First-principles data

- CH2 adsorbed on Rh(111) precovered with 1.3 hfac per nm², 1.57 nm² cell, hfac: hexafluoroacetylacetonate: r2SCAN+rVV10//rev-vdW-DF2 (remark: the same calculation in rev-vdW-DF2 missed its lab check on clean surfaces; the slab's lower magnetic state isn't used; the clean surface's cell may differ in width) weakening of adsorption relative to the clean surface (positive if weaker) 0.01 eV
- NO adsorbed on an Ir(111) slab already carrying 2.5 Me-amd per nm², 1.61 nm² cell, Me-amd: N,N'-dimethylacetamidinate: rev-vdW-DF2 (remark: this method missed its lab check on clean surfaces; the clean surface's cell may differ in width) weakening of adsorption relative to the clean surface (positive if weaker) -0.26 eV
- Mo(C6H6)(CO)3 adsorbed on H-precovered Mo(110) with 11.4 H atoms per nm², 1.75 nm² cell: rev-vdW-DF2 (remark: this method missed its lab check on clean surfaces; it may split as it lands) weakening of adsorption relative to the clean surface (positive if weaker) 0.79 eV
- AlH(CH3) adsorbed on the Al-terminated Al3Ti(110) surface pre-covered by 15.0 F nm⁻², 1.4 nm² cell: r2SCAN+rVV10//rev-vdW-DF2 (remark: the same calculation in rev-vdW-DF2 missed its lab check on clean surfaces; the surface itself rearranges; the layer has a lower arrangement that the search missed; may include a further rebuilding of the surface; it binds differently on the clean surface) weakening of adsorption relative to the clean surface (positive if weaker) 0.01 eV
- atomic H adsorbed on Al-terminated RuAl(100) precovered with 1.9 chd per nm², 1.61 nm² cell, chd: 1,3-cyclohexadiene: rev-vdW-DF2 (remark: this method missed its lab check on clean surfaces; the program warned about an electronic state; the clean surface's cell may differ in width) weakening of adsorption relative to the clean surface (positive if weaker) -0.05 eV
- NH3 adsorbed on Ru(10-15) precovered with 1.8 (EtCp) per nm², 1.69 nm² cell: optB88-vdW//rev-vdW-DF2 (remark: the same calculation in rev-vdW-DF2 missed its lab check on clean surfaces; the clean surface's cell may differ in width) weakening of adsorption relative to the clean surface (positive if weaker) 0.31 eV
- HCl at Ni-terminated Ni2Si(100) (δ phase, b < a < c axis convention) precovered by 15.3 Si per nm², 1.05 nm² cell: rev-vdW-DF2 (remark: this method missed its lab check on clean surfaces; an adsorbed state may be short-lived; it binds differently on the clean surface) weakening of adsorption relative to the clean surface (positive if weaker) 0.12 eV
- SiCl4/NiSi(111) (Ni/Si termination, acac precoverage 1.9 × 10¹⁴ cm⁻²), 1.54 nm² cell, acac: acetylacetonate: optB88-vdW//rev-vdW-DF2 (remark: the same calculation in rev-vdW-DF2 missed its lab check on clean surfaces; the clean surface's cell may differ in width) weakening of adsorption relative to the clean surface (positive if weaker) -0.17 eV
- SiH2I2 adsorbed on the mixed cobalt/silicon-terminated (100) face of CoSi already carrying 20.5 cobalt adatoms per square nanometer, 1.17 nm² cell: RPBE//rev-vdW-DF2 (remark: the same calculation in rev-vdW-DF2 missed its lab check on clean surfaces; an adsorbed state may be short-lived; it may split as it lands; an adsorbate has partly split; it binds differently on the clean surface) weakening of adsorption relative to the clean surface (positive if weaker) 1.12 eV
- PtCl2(CO)2 adsorbed on Si-terminated PtSi(011) (axes b < a < c) with 15.8 Si per nm² adsorbed beforehand, 1.58 nm² cell: r2SCAN+rVV10//rev-vdW-DF2 (remark: the same calculation in rev-vdW-DF2 missed its lab check on clean surfaces; the surface itself rearranges; an adsorbed state may be short-lived; a pose with a barely broken bond is lower; it may split as it lands; the search may have missed a lower arrangement of the layer; the clean surface was searched harder than the layer) weakening of adsorption relative to the clean surface (positive if weaker) 0.69 eV
- TiI4 on H-precovered (8.8 nm⁻²) Al-terminated γ-TiAl(110), 1.37 nm² cell: RPBE//rev-vdW-DF2 (remark: the same calculation in rev-vdW-DF2 missed its lab check on clean surfaces; may include the slab's own magnetism; it binds differently on the clean surface) weakening of adsorption relative to the clean surface (positive if weaker) -1.36 eV
- MoBr4 adsorbed on Si-terminated Mo3Si(110) precovered with 8.9 Si per nm², 1.35 nm² cell: r2SCAN+rVV10//rev-vdW-DF2 (remark: the same calculation in rev-vdW-DF2 missed its lab check on clean surfaces; an adsorbed state may be short-lived; it may split as it lands) weakening of adsorption relative to the clean surface (positive if weaker) 0.72 eV
- Al(CH3)3 on Al/Sc-terminated Al3Sc(111) with 7.7 preadsorbed Br atoms/nm², 1.16 nm² cell: RPBE//rev-vdW-DF2 (remark: the same calculation in rev-vdW-DF2 missed its lab check on clean surfaces; it binds differently on the clean surface) weakening of adsorption relative to the clean surface (positive if weaker) 0.41 eV
- SiHCl2 on Si-terminated CoSi2(111) with 0.7 iPr-DAD nm⁻² preadsorbed, 1.49 nm² cell, iPr-dad: 1,4-diisopropyl-1,4-diazabutadiene: rev-vdW-DF2 (remark: this method missed its lab check on clean surfaces; the clean surface's cell may differ in width) weakening of adsorption relative to the clean surface (positive if weaker) -0.23 eV
- adsorbed AlI3 on CoAl(110) (mixed Al/Co termination, CO precoverage 6.6 nm⁻²), 0.91 nm² cell: rev-vdW-DF2 (remark: this method missed its lab check on clean surfaces; an adsorbate has partly split; it may split as it lands; a ligand has nearly left the adsorbed molecule; it binds differently on the clean surface) weakening of adsorption relative to the clean surface (positive if weaker) 2.13 eV